amorphous multicomponent oxide with In, Ga and Zn cations in a mole ratio of 4:1:1, Ga atom (bonded to 4 O at 1.80 to 1.89 Å), defect-free, quenched sample 6 | LAK on r2SCAN geometries (remark: such values missed their lab check; a learned potential made the glass) | gallium-71 quadrupolar coupling C_Q 21.8 MHz